According to ωB97M-V//r2SCAN+rVV10, the reaction O-H* + Hf(NMe2)4 → O-Hf(NMe2)3* + HNMe2 (Hf(NMe2)4 = tetrakis(dimethylamido)hafnium) at a full inhibitor layer of imidazole (bound by imidazole + OH* → C3H3N2* + H2O; 3.3 per nm²), less one molecule per cell, on amorphous HfO₂ surface with an OH density of 6.7 nm⁻² (1.19 nm² cell) (remark: not checked against measurements; from a constrained structure, not a true saddle; one patch of a glass that a learned potential made) has a ΔE‡ relative to the separated reactants of -1.33 eV, a transition-state energy relative to the adsorbed state of 0.09 eV and a ΔE_TS, inhibited minus uninhibited surface, each at its best site of 0.80 eV.